First-principles data

N2NbTa [No. 187], ordered P-6m2 structure with 62% unlike-atom pairs by rev-vdW-DF2 (remark: doubtful: it includes the strain energy of another functional's geometry) → energy relative to the P-6m2 order with 25% unlike pairs 1.611 meV/atom
AsPTa2 [No. 25] by r2SCAN (remark: doubtful: it includes the strain energy of another functional's geometry) → energy relative to the P-6m2 order with 25% unlike pairs 6.726 meV/atom